Computed values

| Formula | Symmetry | System | Method | Remark | Result |
|---|---|---|---|---|---|
| BP (F-43m) with Be on 6.25% of the B sites (2.7×10²¹ cm⁻³) | - | periodic array of neutral dopants, at the undoped r2SCAN lattice, no spin-orbit coupling | r2SCAN meta-GGA | not checked against measurements | Fermi level below the valence band edge (undoped host with as many holes in jellium) 0.550 eV |
| initially bare Ge(100), with buckled dimers (p(2×2)), then modified (added Cl: 12.5 per nm²) | - | recoil ejection of GeCl2 from the surface, kick along the outward normal to the group GeCl2 as a whole, which has 2 Ge-Ge bonds to the surface and whose Ge lies 1.46 Å below the highest atom, 1.28 nm² cell at 0 K, one trajectory after a recoil of 3.313 eV | r2SCAN molecular dynamics | - | rise of the GeCl2 (at 24.79 fs) 0.500 Å; rise of the GeCl2 (at 56.02 fs) 1.04 Å; rise of the GeCl2 (at 96.21 fs) 1.54 Å; rise of the GeCl2 (at 149.79 fs) 2.02 Å; rise of the GeCl2 (at 216.77 fs) 2.52 Å; rise of the GeCl2 (at 297.15 fs) 3.02 Å |
| amorphous Ga-Zn oxide (Ga:Zn = 1:2) | - | O atom (bonded to 1 Ga and 3 Zn at 1.85 to 2.12 Å), defect-free, quenched sample 6 | LAK on r2SCAN geometries | such values missed their lab check; a learned potential made the glass | quadrupole coupling C_Q of ¹⁷O 3.18 MHz |
| amorphous In-Ga-Zn oxide (In:Ga:Zn = 5:1:6) | - | nearest metal to an H on metal at interstitial H (charge -1) | LAK ΔSCF on r2SCAN geometries | not checked against measurements; a learned potential made the glass; without the cell's charged background, about 0.2 eV higher per unit of positive charge; some sites include a lasting rearrangement of the glass; most sites probably have a lower form | core-level In 3d binding-energy shift (relative to its element's mean in the defect-free film, mean over 9 sites where that is In) -0.14 eV; core-level In 3d binding-energy shift (relative to its element's mean in the defect-free film, lowest of 9 sites where that is In) -0.54 eV; core-level In 3d binding-energy shift (relative to its element's mean in the defect-free film, highest of 9 sites where that is In) 0.17 eV; core-level Zn 2p binding-energy shift (relative to its element's mean in the defect-free film, mean over 18 sites where that is Zn) 0.09 eV; core-level Zn 2p binding-energy shift (relative to its element's mean in the defect-free film, lowest of 18 sites where that is Zn) -0.32 eV; core-level Zn 2p binding-energy shift (relative to its element's mean in the defect-free film, highest of 18 sites where that is Zn) 0.75 eV |
| β-trisilicon tetranitride | - | B–C defect pair (B(Si)–C(N)), N site type: 3 × Si at mean 1.73 Å, spin polarization 0 μB at q = 0 and 1 μB at q = -1 | r2SCAN + one-dimensional multiphonon theory with HSE06 coupling | other routes probably dominate; near or past the s-wave limit, so it only shows fast capture; such values missed their lab check badly, and real capture can be far faster | direct multiphonon capture cross-section at 300 K (hole capture at charge -1) 1.2e-13 cm² |
| single Cl-for-O substitution in an amorphous oxide with cation composition In:Ga:Zn = 1:3:2 | - | O site originally coordinated by two Ga at 1.84 and 1.85 Å and one Zn at 1.99 Å | HSE06 (relaxed in HSE06) | a learned potential made the glass; not checked against measurements; one site in one model | Fermi level, counted upwards from the conduction band minimum, at which the ion takes two electrons and parts into a neutral O vacancy and a distant ion (charge +1) 0.10 eV |
| Rh(CH₂CHCH₂)(CO)₂ + O → Rh(CH₂CHCH)(CO)₂ + OH reaction with all species adsorbed on Rh(100) | - | - | optB88-vdW//rev-vdW-DF2 | the same calculation in rev-vdW-DF2 missed its lab check | activation barrier from the separately adsorbed reactants 0.90 eV |
| zinc blende Si₀.₅Ge₀.₅ | F4̄3m | Os-on-Si substitution (Os(Si)), an ordered alloy, charge 0, atom: Ge with 1 Os at 2.38 Å and 3 Si at 2.41 to 2.42 Å, 2.4 Å from the defect | HSE06 ΔSCF on r2SCAN geometries | such values missed their lab check; metastable, as the same atoms form a lower defect; one k-point can split like atoms by about 0.3 eV | core-level Ge 2p binding-energy shift (relative to the perfect crystal) -0.26 eV |
| (101)-oriented alpha-cristobalite SiO₂ with 4.9 Q3 Si-OH surface sites per nm² | - | band of the Mo-O stretch of OH bonded to Mo (mixed with the torsion of OH bonded to Mo; 2 modes per cell) at the reacting site after the step O-MoOCl3* + H2O → O-MoOCl2(OH)* + HCl (earlier: MoOCl4 binds at O-H and loses Cl as HCl), 1.6 nm² surface cell | r2SCAN+rVV10 | the product may have lower forms; less sure, as it couples to atoms that were held | share of the named motion in the band 46 % |
| reaction SiH₂I₂* → SiHI₂* + H* on Si-terminated PtSi(011) (axes b < a < c) precovered with 15.8 Si per nm² | - | supercell area of 1.58 nm² | rev-vdW-DF2 | this method missed its lab check on clean surfaces' barriers; the search may have missed a lower arrangement of the layer | activation barrier from the adsorbed reactant 0.48 eV; energy of the transition state relative to the gas-phase reactant -0.15 eV |
| Cl/Si(100)-(2×1) (1 ML, one Cl per dimer atom) | - | C atom (in CH3; bonded to 3 H, and to Si of the surface) of reacted AlMe2(OiPr) (split into C4H10AlClO (with Cl from the slab, with no bond to the surface) and CH3 (on Si)), at a coverage of 0.85/nm² | PBEsol ΔSCF on r2SCAN+rVV10 geometries | not checked against measurements; other products may be lower | core-level C 1s binding-energy shift (relative to C bonded to 3 H and Al in gaseous AlMe2(OiPr)) -0.39 eV |
| F diffusion in bulk fcc Cu | - | - | DFT (PBEsol) | the same calculation in r2SCAN missed its lab check | activation energy including any defect formation 1.21 eV |
| monoclinic hafnium(IV) oxide | - | W–vacancy defect pair (W(Hf)–V(Hf)), charge -1, spin 1/2, about C1 symmetry, nucleus: Hf with 7 O at 2.04 to 2.26 Å, 4.28 Å from the atom with the most spin | r2SCAN on HSE06 geometries | this charge is never the stable one | net spin on the atom (in its Voronoi cell) 0.001 electrons |
| MoCpN(CO) adsorbed on Mo(110) precovered with 10.7 O per nm² | - | supercell area of 1.12 nm² | rev-vdW-DF2 | the layer rearranges into a higher form than its reference, and a lower one may exist; the layer has a lower arrangement that the search missed | net Bader charge on the adsorbate -0.93 e; work function change on adsorption -1.37 eV; highest harmonic wavenumber of the adsorbate 3154 cm-1 |
| [TaO(C₆H₄O₂)(OH)₃]²⁻(aq) | - | octahedral, singlet, ligand bound by 2 phenolic O; ligand, in any protonation state: catecholate | B3LYP-D4/C-PCM with no outer waters | - | shortest bond length from Ta to the ligand's phenolic O 2.079 Å; longest bond length from Ta to the ligand's phenolic O 2.214 Å; bond length from Ta to oxo 1.803 Å; shortest bond length from Ta to hydroxide 2.008 Å; longest bond length from Ta to hydroxide 2.042 Å |
| insertion reaction NiCl₂ + SiHCl → Ni(SiHCl₂)Cl in the gas phase | - | - | collision theory for hard spheres 5 Å across | not checked against measurements; no saddle was found, and the real rate may be far lower; needs a change of spin, so may be far slower; may be far slower at low pressure | log10 of an upper bound on the rate constant in cm³ molecule⁻¹ s⁻¹ (100 °C, triplet path, high-pressure limit) -9.5; log10 of an upper bound on the rate constant in cm³ molecule⁻¹ s⁻¹ (200 °C, triplet path, high-pressure limit) -9.4; log10 of an upper bound on the rate constant in cm³ molecule⁻¹ s⁻¹ (300 °C, triplet path, high-pressure limit) -9.4; log10 of an upper bound on the rate constant in cm³ molecule⁻¹ s⁻¹ (400 °C, triplet path, high-pressure limit) -9.3 |
| amorphous oxide with a metal composition of In:Ga:Zn = 3:1:1 | - | O atom (bonded to 3 In and 1 Zn; 2.65 Å from the defect) at an O vacancy with one H 2.9 Å away (charge -1; as H on metal; the missing O was bonded to 2 In, 1 Ga and 1 Zn; the metals nearest to the vacant site are Ga at 1.4 Å, In at 2.0 Å, In at 2.2 Å, Zn at 2.4 Å and Ga at 3.2 Å) | r2SCAN meta-GGA | such values missed their lab check; a learned potential made the glass; the structure isn't a minimum in HSE06; it may ionize in a larger cell; metals trap two of the electrons, and in HSE06 such forms are almost never as stable as charge +1 | quadrupole coupling C_Q of ¹⁷O -2.45 MHz; field-gradient asymmetry η 0.68 |
| unsupported (110) slab of rutile TiO₂ (space group P42/mnm) containing 6 cation layers | - | 2×1 cell, bare, 1 Sr on Ti sites and 1 O vacancy per 38 Å² cell, dopants in the outermost cation layer | r2SCAN on r2SCAN+rVV10 geometries | not checked against measurements | solution energy (taking up rock-salt SrO and giving off rutile TiO2) -0.482 eV per Sr; change on doping in the vacuum-level step (face near the dopants minus far face) -1.15 eV |
| rutile germanium(IV) oxide | P4₂/mnm | Ag-on-Ge substitution (Ag(Ge)), charge -1, spin 1, about D2h symmetry, nucleus: O with 3 Ge at 1.86 to 1.90 Å, 4.38 Å from the atom with the most spin, mean of 2 alike | PBEsol on HSE06 geometries | - | isotropic ¹⁷O hyperfine coupling a -9.96 MHz; axial ¹⁷O hyperfine coupling b (A∥ = a + 2b) -1.62 MHz; quadrupole coupling eQVzz/h of ¹⁷O 7.59 MHz; net spin on the atom (in its Voronoi cell) 0.019 electrons |
| atomic P adsorbate on the Al-terminated Al₃Ti (110) facet | - | 1.4 P atoms per nm², energetically preferred site | r2SCAN+rVV10 on rescaled rev-vdW-DF2 geometries | the same calculation in rev-vdW-DF2 missed its lab check on pure metals | adsorption energy (P taken from gaseous PH3 minus 3/2 H2, negative if exothermic) -0.92 eV |
| zinc monoxide (ZnO) | - | Co-on-Zn substitution (Co(Zn)), total magnetic moment 4 μB for q = +1 and 3 μB for q = 0 | r2SCAN meta-GGA | from an extrapolated curve; such barriers missed their lab check, and real ones can be far lower | Marcus capture barrier (electron capture at charge +1) 0.00 eV; classical capture barrier from the configuration-coordinate curves (hole capture at charge 0) 0.00 eV; Marcus capture barrier (hole capture at charge 0) 0.00 eV |
| rutile tin(IV) oxide | P4₂/mnm | Os-on-Sn substitution (Os(Sn)), spin state with total moment 2 μB for defect charge +2 and 3 μB for defect charge +1, metastable form of the defect at charge +2 | DD-r2SCAN + one-dimensional multiphonon theory with HSE06 coupling | from an extrapolated curve; other routes probably dominate; such values missed their lab check badly, and real capture can be far faster | direct multiphonon capture cross-section at 300 K (hole capture at charge +1) 2.5e-20 cm² |
| gas-phase conversion of ScHCl₂ to ScH₂Cl via protonolysis by H₂ with release of HCl | - | - | collision-limit rate theory on ωB97M-V//ωB97X-D3(BJ) | this method missed its lab check on rates; no saddle was found, and the real rate may be far lower | log10 of an upper bound on the rate constant in cm³ molecule⁻¹ s⁻¹ (100 °C, high-pressure limit) -37.7; log10 of an upper bound on the rate constant in cm³ molecule⁻¹ s⁻¹ (200 °C, high-pressure limit) -31.4; log10 of an upper bound on the rate constant in cm³ molecule⁻¹ s⁻¹ (300 °C, high-pressure limit) -27.3; log10 of an upper bound on the rate constant in cm³ molecule⁻¹ s⁻¹ (400 °C, high-pressure limit) -24.4 |
| non-crystalline In-Zn oxide of metal composition In:Zn = 2:1 | - | interstitial H (charge 0; as H on metal; nearest metals Zn at 1.7 Å, In at 2.1 Å, Zn at 3.0 Å, Zn at 3.3 Å and In at 3.4 Å) | HSE06 hybrid DFT | not checked against measurements; a learned potential made the glass; the structure isn't a minimum in HSE06 | energy relative to the mean of the two neighbouring charge states (positive if this form is never stable, counting only the hydride at -1) 2.22 eV |